First-principles data

HISS predicts that tetragonal Ag1 Cu1 Sr1 (100) in I-4m2 (t_film = 6.4 Å) has a vacuum work function of 3.34 eV.
HSE06 gives orthorhombic Ba1 Ca3 Ge2 (110) in Pmc21 (t_film = 8.6 Å) a theoretical energy gap of 0.47 eV.
HSE12 gives orthorhombic Ga6 Mn5 (001) in Immm (t_film = 11.8 Å) a theoretical energy gap of 0.00 eV.
HSE06 gives the neutral As vacancy (V_As) in tetragonal As2 Ga1 In5 P4 in P-4m2 (24-site supercell, all Δμ = 0 relative to the elemental phases) (remark: doubtful: it includes the strain energy of another functional's geometry) a defect formation enthalpy ΔHf of 2.66 eV.